First-principles data

amorphous Te0.53Sb0.28Ga0.19 by r2SCAN+rVV10 (remark: a learned potential made the glass) → mass density (ρ) 5.632 g cm⁻³, E 24.9 GPa, average coordination number 2.97, mean bond length 2.781 Å, E_form -0.125 eV/atom
amorphous Fe42Co28B24Si6 by r2SCAN (remark: a learned potential made the glass) → mass density (ρ) 7.386 g cm⁻³, average coordination number 12.0, mean bond length 2.419 Å, E_form -0.0401 eV/atom
amorphous La57Zr43 oxide by r2SCAN with HSE06's shift (remark: a learned potential made the glass) → calculated Tauc gap energy ET 5.17 eV, refractive index n at λ = 633 nm 2.096
amorphous Zr0.6Al0.4O1.8 by r2SCAN with HSE06's shift (remark: a learned potential made the glass) → calculated Tauc gap energy ET 5.30 eV, refractive index n at λ = 633 nm 2.035
amorphous Ge16As15S40Se29 by r2SCAN with HSE06's shift (remark: a learned potential made the glass; this method failed a lab check: Tauc gap, between like materials) → calculated Tauc gap energy ET 2.15 eV
amorphous Ge0.32Te0.28Se0.22As0.18 by r2SCAN (remark: a learned potential made the glass) → static dielectric constant ε0 18.1
Ti0.62Si0.38 glass by r2SCAN (remark: a learned potential made the glass) → mass density (ρ) 4.308 g cm⁻³, average coordination number 11.9, mean bond length 2.806 Å, E_form -0.528 eV/atom
amorphous Se0.73As0.27 by HSE06 (remark: a learned potential made the glass) → calculated energy gap excluding band tails 2.19 eV
amorphous silicon aluminum oxynitride (Si0.73Al0.27O0.856N0.673) by r2SCAN with HSE06's shift (remark: a learned potential made the glass) → calculated Tauc gap energy ET 5.22 eV, refractive index n at λ = 633 nm 1.785
amorphous Co49Fe24Ta20B7 by r2SCAN (remark: a learned potential made the glass) → mass density (ρ) 10.86 g cm⁻³, average coordination number 12.4, mean bond length 2.582 Å, E_form 0.0413 eV/atom
amorphous Sn0.61Ga0.32Ge0.07O1.84 by r2SCAN (remark: a learned potential made the glass) → static dielectric constant ε0 13.7
non-crystalline 43.9Al2O3–24.5MgO–20.1GeO2–11.5SiO2 (mol%) by r2SCAN+rVV10 (remark: a learned potential made the glass) → mass density (ρ) 3.327 g cm⁻³, E 129 GPa, average cation coordination 4.53, mean bond length 1.833 Å, E_form -2.92 eV/atom